First-principles data

## RuLuBa2O6 (No. 123)
vdW-DF2 results
remark: doubtful: it includes the strain energy of another functional's geometry
formation energy: -2.70 eV/atom

## Cu2SrGeSb2 (No. 164)
r2SCAN+SOC results
formation energy: -0.23 eV/atom

## CuAsSeTe (No. 166)
rev-vdW-DF2 results
formation energy: -0.01 eV/atom

## SrCa3Ti4O12 (Amm2)
LDA results
remark: doubtful: it includes the strain energy of another functional's geometry
formation energy: -3.57 eV/atom

## Ag3Co6Ru (No. 156)
TM results
remark: doubtful: it includes the strain energy of another functional's geometry
formation energy: 0.26 eV/atom

## CaSbS3 (No. 148)
PET-OMAD-S (machine-learned potential) results
remark: doubtful: it includes the strain energy of another functional's geometry
formation energy: -0.80 eV/atom

## U2CoC2 (I4/mmm)
MACE-MPA-0 (machine-learned potential) results
formation energy: -0.22 eV/atom

## Co5Pt (No. 189)
PET-OMat-S (machine-learned potential) results
formation energy: -0.04 eV/atom

## Al3Cu2Ir2 (No. 107)
MS-B86bl results
remark: doubtful: it includes the strain energy of another functional's geometry
formation energy: -0.56 eV/atom

## ordered Ti2Al0.5Ga0.5C (No. 187)
LDA results
formation energy: -0.82 eV/atom

## NbHfSr2S6 (No. 123)
r2SCAN results
formation energy: -1.75 eV/atom

## Pb6Hg2TeSSe6 (I4mm)
SevenNet-0 (machine-learned potential) results
formation energy: -0.40 eV/atom

## ZrOs2Sn (Fm-3m)
RPA@r2SCAN results
formation energy: -0.30 eV/atom

## LiAg4 (Immm)
HSE06 results
formation energy: -0.09 eV/atom

## ordered Mg0.8Zn0.2S (No. 160)
PET-OMAD-S (machine-learned potential) results
formation energy: -1.29 eV/atom

## SnSc2CdO6 (No. 146)
LDA results
remark: doubtful: it includes the strain energy of another functional's geometry
formation energy: -2.79 eV/atom

## TiPt2TeSe5 (No. 8)
WC results
formation energy: -0.53 eV/atom

## RhPbF6 (No. 166)
r2SCAN results
formation energy: -2.08 eV/atom

## Co2KS2 (No. 139)
PBEsol results
remark: doubtful: it relaxed to a cell whose proportions differ from the given one's by over 8%
formation energy: -0.71 eV/atom

## CH8N4O4S (No. 2)
optB88-vdW results
remark: doubtful: it includes the strain energy of another functional's geometry
formation energy: -0.66 eV/atom

## SnPTe3 (No. 148)
PBEsol+D3 results
remark: doubtful: it includes the strain energy of another functional's geometry
formation energy: 0.10 eV/atom

## Li4Si2S5O (No. 8)
r2SCAN results
formation energy: -1.34 eV/atom

## NbS (P-6m2)
optB86b-vdW results
remark: doubtful: it includes the strain energy of another functional's geometry
formation energy: -1.11 eV/atom

## ordered WTaS2.5Te1.5 (No. 156)
r2SCAN+D3(BJ) results
formation energy: -0.70 eV/atom